Calculated properties

- (101) surface of α-cristobalite SiO2 with a single-silanol density of 4.9 nm⁻², etch step (*O)3SiF + HCl(g) + H2O(g) → (*O)2SiClF + *OH + H2O(g) (HCl breaking the Si-O back bond, with H2O as the proton's relay), 1.63 nm² supercell: RPBE//r2SCAN+rVV10 (remark: not checked against measurements; a better way to the gas may need less) E_des of the gaseous product 0.19 eV